Formula; Space group; Theory; Calculated band gap [eV]
F₆Ni₂Zn; No. 136; HSE; 6.02
ScO (scandium(II) oxide); No. 59; HSE; 0.00
KSeTl; No. 11; HSE; 2.00
La₂Ni₃Si₆; No. 65; r²SCAN; 0.00
type-d potassium trifluorocuprate(II); -; HSE; 4.43
As₂NRu₂Sr₂; No. 12; r²SCAN; 0.00
Cs₂KTaTe₄; No. 121; r2SCAN+rVV10; 1.63
As₃AuCa₂Cu₄; No. 115; HSE; 0.00
CdMnV2O7; C2; r2SCAN+U; 2.00
SrLaCuSe3; Pnma; HSE; 1.04
Ru₃Sc₂Si₄; No. 15; HSE; 0.00
GaPt₂Zn; No. 123; r²SCAN; 0.00
In3Te3I; Pnma; HSE; 1.96
FrI₂Rb; No. 166; r2SCAN+rVV10; 4.17
Na4Ca2SiP4; Cc; r²SCAN; 1.32
H₅K₃Mg; No. 140; HSE; 4.43